Calculated properties

Ga3Al2AsSb4 (Imm2), point defect Ga_Al[0] (next to 2 As and 2 Sb), calculated in a cell of 50 atoms by DFT-PBEsol -> calculated widest DOS gap near the Fermi level E_F 0.263 eV, calculated occupied-unoccupied gap 0.263 eV
HfTiTa2Si8 (Pm), point defect V_Ta[0] (site 1 of 2), supercell size: 24 atoms, reference: pure elements by DFT-PBE -> ΔE_f 1.10 eV
Ge3Si (R3m), (11-20) surface, 12.0 Å film, hydrogen-capped by HSE06@PBE -> electron affinity 3.34 eV
CuSnO2 (P4mm), freestanding sheet, 1-layer-thick film by rev-vdW-DF2 -> mean nearest-neighbour distance 2.018 Å, geometric thickness (center to center of the outermost atoms) 1.568 Å, lattice parameter a 3.810 Å
Heusler Ni2MnSn (Fm-3m), (110) surface, 8.4 Å film by DFT-PBEsol -> specific surface energy 1.48 J m-2
(001)-oriented InBi surface (P4/nmm), 19.6-Å-thick slab by revPBE -> E_vac − E_F 4.24 eV
(110)-oriented rock-salt HfN surface, 7.9-Å-thick slab by DFT-PBEsol -> density of states N(E) averaged over approximately E_F ± 0.2 eV 0.578 states/eV per atom
W2Si3C5 (P3m1) by DFT-PBEsol -> lattice parameter a 3.084 Å, unit-cell parameter c 13.72 Å
Sr3Zn4Sb4 (C2/m), point defect V_Sr[0] (17-fold site), calculated in a cell of 33 atoms by DFT-PBEsol -> average outward relaxation of the first-neighbor shell around the defect -0.070 Å, maximum host-atom displacement 0.361 Å
fluorite-type BaCl2, point defect Na_Ba, 1 in every 8 substituted by DFT-r2SCAN -> M_tot per cell 0.974 Bohr magnetons, largest local magnetic moment (spin contribution) 0.078 Bohr magnetons
(0001)-oriented TiTa2 surface (P-3m1), 8.5-Å-thick slab by vdW-DF2 (remark: doubtful: it includes the strain energy of another functional's geometry) -> specific surface energy 2.47 J m-2
(11-20)-oriented CuPt-type In0.5Ga0.5P surface, 8.1-Å-thick slab by DFT (LDA) (remark: doubtful: it includes the strain energy of another functional's geometry) -> specific surface energy 0.80 J m-2